Calculated properties

| compound | symmetry | method | remark | result |
|---|---|---|---|---|
| Ti6TaAl3 | P21/m | DFT-r2SCAN | - | N(EF) including spin-orbit coupling 0.83 per eV per atom; cohesive energy with SOC 4.89 eV/atom |
| V₆P₇O₂₄ | P2₁/m | r2SCAN+U | - | net magnetization 0.00 Bohr magnetons per atom |
| ScPd2In2 | P-3m1 | DFT-r2SCAN | - | incompressibility 107 GPa |
| Na₂SiP₂ | Ibam | DFT-r2SCAN | - | bulk/shear modulus ratio 2.35; longitudinal wave velocity 5.13 km/s; shear sound velocity 2.67 km/s; average sound speed v_avg 2.99 km/s; θD 319 K; minimum lattice thermal conductivity 0.75 W/(m·K) |
| TiTa2VC4 | P2/m | DFT-r2SCAN | - | shear modulus 223 GPa; modulus of elasticity 530 GPa; Poisson's ratio 0.19; ρ_calc 10.2 g/cm³; B 285 GPa; AU 0.04 |
| Zn₃PdNi₂ | P4/mmm | DFT-r2SCAN | - | principal component of the electric field gradient at the nickel site -0.03 ×10²¹ V/m²; principal component of the electric field gradient at the palladium site 6.60 ×10²¹ V/m²; Pd-site field-gradient asymmetry parameter 0.00; magnitude of e²qQ/h at the Pd site 105 MHz; highest nuclear quadrupole resonance frequency of palladium 31.6 MHz |
| MnY₄OSe₆ | P6₃mc | DFT-HSE06 | - | calculated lowest direct bandgap 2.84 eV |
| CuCs₂Cl₇ | I4/mmm | r2SCAN+rVV10 | - | principal component of the electric field gradient at the cesium site 0.04 ×10²¹ V/m²; Cs-site field-gradient asymmetry parameter 0.00; magnitude of e²qQ/h at the Cs site 0.0034 MHz; highest nuclear quadrupole resonance frequency of cesium 0.0007 MHz; principal component of the electric field gradient at the copper site -11.8 ×10²¹ V/m²; Cu-site field-gradient asymmetry parameter 0.00 |
| Mn₄Ti₅Hf | P4/mmm | DFT-r2SCAN | - | ε′(633 nm) 2.4; dielectric loss factor ε″ at 633 nm wavelength 17 |
| K2TiI2Br4 | C2/m | r2SCAN+rVV10 | - | effective mass of electrons normal to the (100) plane 1.8 mₑ; me*[001] 3.9 mₑ; electron effective mass me* along the b direction 4.0 mₑ |
| DyTb₂Rb₃Te₆ | C2/m | r2SCAN+rVV10 | 4f levels left out | calculated band gap 1.56 eV |
| Ru₂ThSi₂ | I4/mmm | DFT-r2SCAN | metallic, and in good metals electrons carry most of the heat | bulk/shear modulus ratio 1.80; longitudinal wave velocity 5.67 km/s; shear sound velocity 3.20 km/s; average sound speed v_avg 3.56 km/s; θD 410 K; minimum lattice thermal conductivity 1.0 W/(m·K) |
| Pt₃MnCa₂Ge₄ | P4̄m2 | DFT-r2SCAN | - | magnitude of ms(Mn) with SOC 3.71 μB; net spin moment with SOC 3.44 μB per formula unit |
| Al₃Zr₂ | Fdd2 | DFT-r2SCAN | - | incompressibility 115 GPa |
| RuCo₂Ta | P4/mmm | r2SCAN with spin–orbit coupling | - | Co orbital moment for magnetization along the c axis 0.073 μB; orbital magnetic moment of cobalt with spins along the a axis 0.074 μB |
| FeTi2(PO4)3 | R-3c | r2SCAN+U | - | net magnetization 0.28 Bohr magnetons per atom |